Computed values

## MoSi2 in I4/mmm, silver at the molybdenum position
DFT-r2SCAN results
remark: not checked against measurements
formation energy above that of the most favorable Ag site, at the Mo-rich extreme where the formation energy of a native defect falls to zero: 5.08 eV
formation energy above that of the most favorable Ag site, at the Si-rich extreme where the formation energy of a native defect falls to zero: 0.00 eV
formation energy above that of the most favorable Ag site, for chemical potentials at the middle of their allowed range: 0.65 eV